DFT results

- Ba5SnTe6 (C2/m): r2SCAN+rVV10 average Ba vibrational frequency ωav 82 cm^-1, average Sn vibrational frequency ωav 55 cm^-1, average Te vibrational frequency ωav 81 cm^-1
- ZnGeAsP (No. 24): r²SCAN largest linear electro-optic coefficient 3.63 pm/V, maximum electro-optic figure of merit n³r 147 pm/V, highest n³r normalized by the relative permittivity in the field direction 11.0 pm/V
- BeS (beryllium sulfide) (No. 186): r²SCAN NLO coefficient d_powder 1.69 pm/V, maximum second-order NLO coefficient d for co-polarized fundamental and SH waves 3.24 pm/V, Miller's rule coefficient Δ 0.027 pm/V
- BaMn3(P2O7)2 (P21/c): r2SCAN+U average Ba vibrational frequency ωav 96 cm^-1, average Mn vibrational frequency ωav 185 cm^-1, average P vibrational frequency ωav 638 cm^-1, average O vibrational frequency ωav 509 cm^-1
- Pr4NS3Cl3 (No. 186): r²SCAN specific heat cv at 298 K 0.323 J g⁻¹ K⁻¹
- Ca2CuZn2As3 (No. 194): r²SCAN dimensionless Fröhlich coupling strength for electrons 0.397, polaronic binding energy of a conduction electron 11 meV, electron polaron effective mass 0.19 m0, Frohlich coupling strength for holes 0.414, polaron binding energy Ep (holes) 12 meV, hole-polaron mass m_pol 0.30 m0
- NiPtSi2 (No. 11): r²SCAN SC gap 0.082 meV, London penetration depth λL 50 nm, SC coherence length (ξ) 970 nm, phonon-enhanced Sommerfeld coefficient 5.4 mJ/(K² mol of formula units), density of states at the Fermi level for both spins 0.40 per eV per atom, Drude plasma energy 4.7 eV
- SrBr2 (strontium bromide) (No. 62), at T = 300 K: r2SCAN+rVV10 lattice thermal conductivity along the a axis within a single 100 nm grain 0.98 W/mK, lattice contribution to the thermal conductivity along b within one grain of size 100 nm 1.3 W/mK, lattice thermal conductivity along the c axis within a single 100 nm grain 1.2 W/mK
- MoSeS (molybdenum sulfide selenide) (No. 187): r2SCAN+rVV10 Mo RMS displacement per axis at 0 K 0.032 Å, Se RMS displacement per axis at 0 K 0.037 Å, S RMS displacement per axis at 0 K 0.045 Å
- MoO3 (Pna21), at 300 K: r²SCAN upper cut-off frequency enclosing 50% of the integrated spectral thermal conductivity κ(ω) for 100 nm grains 112 cm^-1, upper cut-off frequency enclosing 90% of the integrated spectral thermal conductivity κ(ω) for 100 nm grains 618 cm^-1
- Sr3Mo2N6 (No. 44), at T = 300 K: r²SCAN median speed of heat-carrying phonons along the lowest-κ direction 2.4 km/s, median τph (heat carriers, lowest-κ direction) 14 ps
- NbRuP (No. 62), valence-band holes: HSE06 + SOC thermoelectric power (TEP) at 900 K with doping of 1e+18 per cubic centimetre -4 μV/K, thermoelectric power (TEP) at 900 K with doping of 1e+19 per cubic centimetre -4 μV/K, thermoelectric power (TEP) at 900 K with doping of 1e+20 per cubic centimetre -4 μV/K, thermoelectric power (TEP) at 900 K with doping of 1e+21 per cubic centimetre 4 μV/K